Calculated properties

* 6-atom Cu cluster on α-cristobalite SiO2(101) with 4.9 Cl per 100 Å², lowest form found, unreacted with the surface: rev-vdW-DF2 (remark: the same calculation in r2SCAN+rVV10 missed its lab check) energy released per atom when isolated adatoms aggregate into the cluster (positive if exothermic) 1.80 eV, formation energy per atom relative to the bulk metal 1.62 eV, per-atom atomisation energy of the adsorbed cluster into gas-phase atoms, leaving the clean slab 1.98 eV, reaction energy for dissociation into adsorbed fragments of 3 and 3 atoms 2.94 eV
* a 5-atom Rh cluster on θ-TaN(0001), with a full layer of NH in the places of the next N, lowest form found, unreacted with the surface: GGA-PBEsol (remark: the same calculation in r2SCAN+rVV10 missed its lab check; an idealized termination) energy released per atom when isolated adatoms aggregate into the cluster (positive if exothermic) 1.36 eV, formation energy per atom relative to the bulk metal 2.65 eV, per-atom atomisation energy of the adsorbed cluster into gas-phase atoms, leaving the clean slab 4.02 eV